Formula & Case & Theory & Remark & Distance from N to its nearest bonded Si neighbour [Å] & Longest N–Si bond [Å] & Length of the N-B bond to the adsorbed species [Å] \\
\hline
bare β-Si3N4(0001) & surface N atom (bonded to 2 Si, and to B of the adsorbate; 0.2 Å below the adsorbate-free surface's top heavy atom) beside reacted BF3 (split into BF2 (on N and Si) and F (on Si)), coverage 0.67 per nm² & r2SCAN+rVV10 & the surface is metastable, as it has a lower form; other products may be lower & 1.76 & 1.78 & 1.39 \\